Calculated properties

* N-decorated O vacancy near the interface of amorphous Al$_2$O$_3$ on amorphous InGa$_3$Zn$_2$O$_8$, 5.2 Å into the a-Al$_2$O$_3$ from interface 1: TASK (remark: one site in one model; shallow levels aren't counted; the defect moves or rebonds away from this site; includes a wider rearrangement of the stack; a more oxidized form may be more stable) q(E$_F$ = E$_{VBM}$), a-InGa$_3$Zn$_2$O$_8$ 5 e